First-principles data

compound, system, method, remark, mean initial-state O 1s binding-energy shift (relative to the same atoms without the defect) [eV]
amorphous Ga-Zn-O with Ga:Zn = 1:5, "16 O atoms (those within 4 Å of the defect) at an O vacancy with one H 2.5 Å away (charge -1; as H on metal; the missing O was bonded to 1 Ga and 3 Zn; the metals nearest to the vacant site are Ga at 1.6 Å, Zn at 1.6 Å, Zn at 1.7 Å, Zn at 2.5 Å and Ga at 3.2 Å)", r²SCAN, "not checked against measurements; a learned potential made the glass; metals trap two of the electrons, and in HSE06 such forms are almost never as stable as charge +1; without the cell's charged background, about 0.2 eV higher per unit of positive charge", -0.14